1. Mn2FeSi [F-43m]: PBEsol+DMFT at 600 K with a fixed double counting, paramagnetic charge gap of the paramagnetic DMFT solution 0.0 eV, largest unscreened (instantaneous) local moment along one axis within DMFT 2.90 Bohr magnetons, long-lived local magnetic moment (DMFT) 2.51 Bohr magnetons
2. Rb2Pb2Te3 [C2/c]: r2SCAN+rVV10 total magnetic moment per atom 0.00 μ_B/atom
3. Fe3Pt4Cu [P4/mmm]: r²SCAN maximum local magnetic moment 3.31 Bohr magnetons, saturation magnetization 1.15 T, magnitude of the spin polarization at the Fermi level 50 %, energy gain of the FM state over the most stable alternative spin configuration 6 meV per magnetic atom
4. LaNiIn4 [Cmcm]: r²SCAN density 7.91 g/cm³, energy relative to competing phases -24 meV atom⁻¹, cohesive energy per atom 3.52 eV per atom, total density of states (TDOS) at E_F 0.37 per eV per atom
5. Fe2Pt [I4/mmm]: r²SCAN incompressibility 197 GPa
6. beta-MgSO4: r2SCAN+rVV10 shear modulus of elasticity 52 GPa, Young's modulus (Y) 128 GPa
7. Li3Ni5O10 [P1]: r2SCAN+U total magnetic moment per atom 0.00 μ_B/atom
8. As2Se2S [C2/m], (201) surface: r2SCAN+rVV10 surface energy σ 0.22 J/m²
9. Hg2Mo2O7 [P2/c]: r2SCAN+U density 6.99 g/cm³, energy relative to competing phases -3 meV atom⁻¹
10. LaNiAs2 [I-4m2], (110) surface, no spin: r2SCAN+rVV10 E_vac − E_F 3.41 eV
11. MnNi2 [Cmmm]: r2SCAN with spin-orbit coupling, self-consistent self-consistent r2SCAN magnetocrystalline anisotropy constant K 0.232 MJ/m³, E_MCA per magnetic atom (self-consistent r2SCAN+SOC) 0.017 meV
12. ZrPd15In4 [P4/mmm], (001) surface: r²SCAN surface energy σ 1.33 J/m²